Compound; System; Method; Remark; Result
Si–Si bond cleavage in the silicon cluster model Si(OH)3-Si(OH)3 by HF2⁻ in aqueous solution; 3 extra explicit H2O, [etchant] = 1 M, associative pathway; ωB97M-V/SMD//B3LYP-D4; this method missed its lab check; "gas-phase electronic component of the free-energy barrier at 25 °C -98.2 kJ mol⁻¹; continuum solvation term of the activation Gibbs energy ΔG‡ at 25 °C 85.7 kJ mol⁻¹; contribution of the zero-point energy change to the free energy of activation at 25 °C 16.7 kJ mol⁻¹; thermal correction to ΔH‡ at 25 °C (ZPE not included) -6.0 kJ mol⁻¹; -TΔS term in the Gibbs free energy barrier at 25 °C 67.6 kJ mol⁻¹"
Al–O bond cleavage in Al(OH)F(H2O)-OAl(OH)2(H2O) (a cluster model of Al2O3) by HF together with H3O⁺ in aqueous solution; 3 extra explicit H2O, [preassociated etchant] = 1 M, via initial coordination of the entering group to the metal; ωB97M-V/SMD//B3LYP-D4; "this method missed its lab check; the metal has fewer neighbors than in many solids, so may react far more easily than its film; the metal may hold too few waters; ωB97M-V's barriers on metals are below measured ones; forms with a further bridge, which can be much lower, were left out"; "gas-phase electronic component of the free-energy barrier at 25 °C 104.8 kJ mol⁻¹; continuum solvation term of the activation Gibbs energy ΔG‡ at 25 °C -63.0 kJ mol⁻¹; thermal correction to ΔH‡ at 25 °C (ZPE not included) -1.0 kJ mol⁻¹; -TΔS term in the Gibbs free energy barrier at 25 °C -0.1 kJ mol⁻¹"